Simulation summary

CsAgCu2Cl4 [I222]
functional: r2SCAN+rVV10
electrons per atom (filled shells, Cl 3p): 5.6
band centre from the valence band top (filled shells, Cl 3p): -3.79 eV